First-principles data

formula	case	method	remark	result
interstitial oxygen in amorphous indium gallium zinc oxide (In:Ga:Zn = 4:1:1)	site hosting a peroxo group at defect charge 0, one O having In neighbors at 2.16 and 2.18 Å, its partner Zn at 2.07 Å and In at 2.32 and 2.40 Å	HSE06	a learned potential made the glass; not checked against measurements, and a related check on crystals missed; a single hole may be bound too weakly; one site in one model	effective Hubbard correlation energy U of the defect -0.84 eV
single silicon vacancy near the boundary between SiO2 and (001) Si0.75Ge0.25 epitaxially strained to Si	2.0 Å deep in Si0.75Ge0.25, measured from interface 2, 4-fold coordinated by Si	r²SCAN	one site in one model; a nearby site is lower; a lower state of another sort isn't counted; the defect moves or rebonds away from this site; includes a wider rearrangement of the stack; the carrier is trapped on other atoms nearby; not converged with the cell's size; the same calculation in HSE06 missed its lab check	effective correlation energy U for defect charge q = +1 -1.33 eV; effective correlation energy U for defect charge q = 0 2.42 eV
interstitial O2 molecule in InGaZnO4 (amorphous, low density, 5.53 g/cm³)	site next to a void, relaxing at q = 0 to triplet O2 with no O–metal bonds	HSE06	a learned potential made the glass; not checked against measurements, and a related check on crystals missed; one site in one model; includes a lasting rearrangement of the glass	effective Hubbard correlation energy U of the defect -0.17 eV
N on O's site in amorphous In-Ga oxide (In:Ga = 2:1)	at an O site originally bonded to Ga at 1.92 Å, Ga at 1.93 Å, In at 2.12 Å, In at 2.17 Å	DD-PBE0	a learned potential made the glass; not checked against measurements, and a related check on crystals missed; a single hole may be bound too weakly; one site in one model	effective Hubbard correlation energy U of the defect -0.58 eV
interstitial oxygen in amorphous indium gallium zinc oxide (In:Ga:Zn = 2:1:1)	at a site where it rests at charge 0 as a peroxide ion, with O bonded to In at 2.25 Å, In at 2.38 Å, In at 2.43 Å, and O bonded to In at 2.27 Å, Ga at 2.34 Å, In at 2.47 Å	HSE06 (relaxed in HSE06)	a learned potential made the glass; not checked against measurements, and a related check on crystals missed; one site in one model; includes a lasting rearrangement of the glass	effective Hubbard correlation energy U of the defect -0.47 eV
an O vacancy near the interface of HfO2/SiO2 on Si(001)	2.2 Å into the amorphous SiO2 from interface 4, the lower (001) face of Si against SiO2, at a site bonded to 2 Si	TASK	one site in one model; a nearby site is lower; a lower state of another sort isn't counted; the same calculation in HSE06 missed its lab check	effective correlation energy U for defect charge q = +1 0.12 eV
an As vacancy near the interface of Al2O3 on cation-terminated In0.5Ga0.5As(001)	7.9 Å into the In0.5Ga0.5As from interface 2, the lower cation-terminated (001) face of In0.5Ga0.5As against Al2O3, at a site bonded to 2 Ga + 2 In	HSE06	one site in one model; this method missed its lab check	effective correlation energy U for defect charge q = +2 -0.57 eV; effective correlation energy U for defect charge q = +1 1.36 eV; effective correlation energy U for defect charge q = 0 -0.11 eV
interstitial molecular O2 in amorphous indium zinc oxide (In:Zn = 1:2)	at a site beside a void where it rests at charge 0 as a triplet O2 molecule, with O bonded to no metal, and O bonded to Zn at 2.34 Å, Zn at 2.44 Å	HSE06 (relaxed in HSE06)	a learned potential made the glass; not checked against measurements, and a related check on crystals missed; one site in one model; includes a lasting rearrangement of the glass	effective Hubbard correlation energy U of the defect 0.40 eV
Si substituting for C close to the interface of SiO2 with the polar 4H-SiC surfaces	C-terminated (000-1) 4H-SiC/SiO2 interface 2, site 0.4 Å from it on the 4H-SiC side, bonded to 4 Si	TASK	one site in one model; the same calculation in HSE06 missed its lab check	effective correlation energy U for defect charge q = 0 4.50 eV
interstitial H in the SiO2/Si(110) interface region	d = 7.5 Å into Si from interface 2, 2-fold Si coordination for q = +1, 1-fold for q = -1	TASK	one site in one model; the same calculation in HSE06 missed its lab check	effective correlation energy U for defect charge q = 0 -0.22 eV
interstitial H near Si3N4-covered polar faces of Al0.25Ga0.75N	1.4 Å into the amorphous Si3N4 from interface 1, the metal face, (0001), of Al0.25Ga0.75N against Si3N4, bonded to 1 N at charge +1, bonded to 1 Si at charge -1	TASK	one site in one model; the defect moves or rebonds away from this site; the H stays a proton, with its electrons on the stack's own atoms; the same calculation in HSE06 missed its lab check	effective correlation energy U for defect charge q = 0 -2.41 eV
nitrogen incorporated in place of oxygen in an amorphous In-Ga-O network (In-to-Ga ratio of 1 to 5)	at an O site with original bond lengths of 1.91, 2.06 and 2.07 Å (Ga–O) and 2.33 Å (In–O)	HISS	a learned potential made the glass; not checked against measurements, and a related check on crystals missed; a single hole may be bound too weakly; one site in one model	effective Hubbard correlation energy U of the defect -0.39 eV
missing O atom near the interface of amorphous HfO2 with amorphous SiO2	at a depth of 5.5 Å in amorphous HfO2 from interface 1, 3-fold coordinated by Hf	HISS	one site in one model; a lower structure may be missing; the same calculation in HSE06 missed its lab check	effective correlation energy U for defect charge q = +1 0.70 eV
near-interface N vacancy in Si3N4/Si(001)	at a depth of 0.3 Å in amorphous Si3N4 from interface 1, 3-fold coordinated by Si	TASK	one site in one model; a nearby site is lower; a lower state of another sort isn't counted; the carrier is trapped on other atoms nearby; the defect moves or rebonds away from this site; not converged with the cell's size; the same calculation in HSE06 missed its lab check	effective correlation energy U for defect charge q = 0 0.66 eV
an O vacancy near the interface of amorphous SiO2 on amorphous InGaZnO4	1.2 Å into the amorphous InGaZnO4 from interface 2, at a site bonded to 3 In	HSE06	one site in one model; not converged with the cell's size; an unsure charge correction; this method missed its lab check	effective correlation energy U for defect charge q = -1 -0.92 eV
peroxide-type STH defect (q = +2) in a-InGaZnO (In/Ga/Zn = 3/1/2)	on atoms within a few Å of an O site at the top of the valence band, originally bonded to Zn at 1.95 Å, Zn at 2.00 Å, In at 2.08 Å, Zn at 2.39 Å	DD-PBE0	a learned potential made the glass; not checked against measurements, and a related check on crystals missed; a single hole may be bound too weakly; one site in one model	effective Hubbard correlation energy U of the defect -1.60 eV
nitrogen incorporated in place of oxygen in an amorphous Ga-Zn-O network (Ga-to-Zn ratio of 1 to 1)	original O-site coordination: 1 Ga + 2 Zn at 1.79, 1.90 and 1.95 Å, respectively	HISS	a learned potential made the glass; not checked against measurements, and a related check on crystals missed; a single hole may be bound too weakly; one site in one model; includes a lasting rearrangement of the glass	effective Hubbard correlation energy U of the defect 0.63 eV
substitutional N at the O site in amorphous In2O3	at an O position whose bonds to In were 2.10, 2.18, 2.21 and 2.22 Å long before the defect was created	HSE06	a learned potential made the glass; not checked against measurements, and a related check on crystals missed; a single hole may be bound too weakly; one site in one model	effective Hubbard correlation energy U of the defect -0.54 eV
interstitial O in amorphous Ga-Zn oxide (Ga:Zn = 2:1)	at a site where it rests at charge 0 as a peroxide ion, with O bonded to Ga at 1.94 Å, Ga at 1.96 Å, and O bonded to Ga at 1.89 Å, Zn at 2.33 Å	r²SCAN	a learned potential made the glass; not checked against measurements, and a related check on crystals missed; a single hole may be bound too weakly; one site in one model; the holes would rather be in the valence band	effective Hubbard correlation energy U of the defect 0.51 eV
O interstitial in an amorphous In-Zn mixed oxide (In:Zn = 2:1 by moles of metal)	at a site where it rests at charge 0 as a peroxide ion, with O bonded to Zn at 2.02 Å, In at 2.31 Å, and O bonded to In at 2.12 Å, Zn at 2.15 Å, Zn at 2.16 Å	HISS	a learned potential made the glass; not checked against measurements, and a related check on crystals missed; a single hole may be bound too weakly; one site in one model; a lower form of another sort isn't counted	effective Hubbard correlation energy U of the defect -1.43 eV
interstitial oxygen in amorphous indium gallium zinc oxide (In:Ga:Zn = 1:3:6)	at a site where it rests at charge 0 as a peroxide ion, with O bonded to Zn at 2.04 Å, In at 2.27 Å, Zn at 2.34 Å, and O bonded to Zn at 1.99 Å, Zn at 2.12 Å	r²SCAN	a learned potential made the glass; not checked against measurements, and a related check on crystals missed; a single hole may be bound too weakly; one site in one model	effective Hubbard correlation energy U of the defect 0.14 eV
missing O atom near the interface of amorphous ZrO2 with amorphous Al2O3	at a depth of 3.0 Å in amorphous Al2O3 from interface 1, 3-fold coordinated by Al	HISS	one site in one model; not converged with the cell's size; a lower structure may be missing; the same calculation in HSE06 missed its lab check	effective correlation energy U for defect charge q = +1 -0.77 eV
interstitial oxygen in amorphous indium gallium zinc oxide (In:Ga:Zn = 2:1:2)	at a site where it rests at charge 0 as a peroxide ion, with O bonded to Ga at 1.93 Å, In at 2.32 Å, In at 2.50 Å, and O bonded to Ga at 1.99 Å, Zn at 2.05 Å	HSE06 (relaxed in HSE06)	a learned potential made the glass; not checked against measurements, and a related check on crystals missed; one site in one model; includes a lasting rearrangement of the glass	effective Hubbard correlation energy U of the defect -0.86 eV
an interstitial O2 molecule in amorphous In-Ga-Zn oxide (In:Ga:Zn = 4:2:3)	at a site beside a void where it rests at charge 0 as a triplet O2 molecule, with O bonded to Zn at 2.35 Å, and O bonded to Zn at 2.41 Å	r²SCAN	a learned potential made the glass; not checked against measurements, and a related check on crystals missed; one site in one model; in a larger cell the conduction band may take its electrons	effective Hubbard correlation energy U of the defect 0.60 eV
vacant O site near the interface of orthorhombic-phase Hf0.5Zr0.5O2(100) on amorphous SiO2	interface 2, 5.7 Å deep in orthorhombic Hf0.5Zr0.5O2, 2 bonds to Hf and 1 to Zr	r²SCAN	one site in one model; a nearby site is lower; a lower state of another sort isn't counted; the same calculation in HSE06 missed its lab check	effective correlation energy U for defect charge q = 0 0.96 eV
H interstitial near the amorphous HfO2/amorphous InGa3Zn2O8 interface	3.8 Å deep in the amorphous HfO2 measured from interface #2, number of bonds: 1 to O for charge +1 e, 3 to Hf for charge -1 e	HSE06	one site in one model; includes a wider rearrangement of the stack; this method missed its lab check	effective correlation energy U for defect charge q = 0 -3.62 eV
interstitial O2 in a-InGaZnO with In:Ga:Zn = 5:1:6	void-adjacent site average	r²SCAN	a learned potential made the glass; not checked against measurements, and a related check on crystals missed	effective Hubbard correlation energy U of the defect 0.33 eV
N vacancy near the interface, SiO2 on Si3N4	at a depth of 2.4 Å in amorphous Si3N4 from interface 2, 3-fold coordinated by Si	TASK	one site in one model; the same calculation in HSE06 missed its lab check	effective correlation energy U for defect charge q = 0 0.42 eV
peroxide-type STH defect (q = +2) in a-InGaZnO (In/Ga/Zn = 3/1/1)	within a few Å of an O site at the valence band maximum, originally coordinated to one Zn (1.93 Å) and three In (2.15, 2.22, 2.26 Å)	HSE06 (relaxed in HSE06)	a learned potential made the glass; not checked against measurements, and a related check on crystals missed; one site in one model; includes a lasting rearrangement of the glass	effective Hubbard correlation energy U of the defect -0.99 eV
interstitial O in amorphous In-Ga oxide (In:Ga = 3:1)	at a site where it rests at charge 0 as a peroxide ion, with O bonded to In at 2.12 Å, In at 2.24 Å, and O bonded to In at 2.20 Å, In at 2.28 Å	HSE06 (relaxed in HSE06)	a learned potential made the glass; not checked against measurements, and a related check on crystals missed; one site in one model	effective Hubbard correlation energy U of the defect -0.80 eV
O vacancy near the SiO2/GaN interface, polar faces of GaN	5.8 Å from the Ga-face GaN (0001) interface (interface 1) into the amorphous SiO2, bonded to 2 Si	TASK	one site in one model; includes a wider rearrangement of the stack; not converged with the cell's size; the same calculation in HSE06 missed its lab check	effective correlation energy U for defect charge q = +1 -1.41 eV
missing O atom near the interface of amorphous HfO2 with amorphous InGaZn4O7	z = 0.9 Å into a-InGaZn4O7 (z = 0 at interface 2), bonding neighbors: 1 Hf, 1 In, 2 Zn	TASK	one site in one model; a nearby site is lower; a lower state of another sort isn't counted; not converged with the cell's size; a lower structure may be missing; the same calculation in HSE06 missed its lab check	effective correlation energy U for defect charge q = +1 0.62 eV